With DFT (PBEsol), we obtain for beta-Si3N4 a length of lattice vector a of 7.628 Å, a lattice parameter c of 2.912 Å, a ρ_calc of 3.176 g/cm^3, an average distance from each atom to its closest neighbor of 1.737 Å and a separation of the closest pair of atoms of 1.734 Å. As measured, it has a = 7.606, c = 2.909 Å (β) and a density of 3.1 g/cm³ (β, ceramic, hot-pressed).
With DFT (PBEsol), we obtain for a Br atom occupying a Te lattice site (Br(Te)) in SnPbSeTe in R3m, #160 (1/7 substitution) a length of lattice vector a of 4.383 Å, a lattice parameter c of 21.68 Å, an avg. dopant–NN distance (6 neighbors) of 3.253 Å and a relative change in volume per atom of 0.318 %.